IrFeBr₆ (P3̄1c); r²SCAN+U+rVV10; current spin polarization P (maximized over direction) 0.0 %; max. AM spin splitting 0.00 eV; mean altermagnetic band splitting 0.000 eV
PdAs (P6₃/mmc); r²SCAN+rVV10; volume per atom 17 Å³/atom
Ni₂Ba₂O₅ (Fdd2); GGA-PBEsol; computed smallest direct gap 0.38 eV
NiFeCrO4 (Imma); r²SCAN+U; computed smallest direct gap 2.04 eV